Simulation summary

| formula | symmetry | system | theory | remark | result |
|---|---|---|---|---|---|
| tailed-C7 adsorbed on Ir(111) | - | tailed-C7: a ring of six bare carbon atoms with a seventh on it | r2SCAN+rVV10//rev-vdW-DF2 | the same calculation in rev-vdW-DF2 missed its lab check | formation energy referenced to gas-phase CH4 and H2 14.26 eV |
| parallel heterobilayer of SnS2 on GaSe with AbbA CaB stacking | - | stacking sequence read from the bottom up, capital letters denote anions, lattice-matched by strain | HSE06 on r2SCAN+rVV10 geometries | not checked against measurements | calculated bandgap 1.3 eV |
| gas-phase reaction Si(NMe2)(OiPr)3 → Si(OiPr)3 + NMe2 | - | - | CCSD(T)//PBE0-D3(BJ) | not checked against measurements | bond-breaking enthalpy at 298 K 437.2 kJ/mol |
| Re3B | No. 63 | - | TASK | not checked against measurements; the lattice has imaginary phonons at 295 K in one or more functionals | ballistic conductance per unit area across the (111) plane 0.907 ×10¹⁵ S/m²; average Sharvin conductance per unit area over all plane orientations 0.799 ×10¹⁵ S/m² |
| CH3C(O)2CHC(CH2)O* + O* → CH3C(O)2CC(CH2)O* + OH* on Rh(211) | - | - | optB88-vdW//rev-vdW-DF2 | not checked against measurements | reaction energy for separately adsorbed reactants and products -0.08 eV |
| 4H-SiC | P63mc | B on C's site, on the quasi-cubic site of C, net spin 1 μB at charge 0 and 0 μB at charge -1 | DD-r2SCAN | the carrier changes its orbital on the way; such barriers missed their lab check, and real ones can be far lower | non-radiative hole-capture barrier by Marcus theory, starting from charge state -1 0.08 eV |
| InGaZnO4 (IGZO) | No. 10 | vacant Zn site, Ga and Zn ordered in rows, charge +1, spin 1/2, about C1 symmetry, nucleus: O with 2 Ga at 1.82 to 1.99 Å and 1 Zn at 1.92 Å, 2.93 Å from the atom with the most spin | PBEsol on HSE06 geometries | the state is in doubt | ¹⁷O isotropic hyperfine coupling constant -4.77 MHz; electron–nuclear dipolar coupling constant T for ¹⁷O (A∥ = A_iso + 2T) -6.34 MHz; ¹⁷O CQ 3.27 MHz; atomic spin population (Voronoi partitioning) 0.039 electrons |
| gas-phase dissociative electron attachment e⁻ + SiCl4(PMe3) → SiCl4⁻ + PMe3 | - | - | B2GP-PLYP-D3(BJ)//ωB97X-D3(BJ) | not checked against measurements | thermodynamic threshold (T = 0 K) -0.41 eV |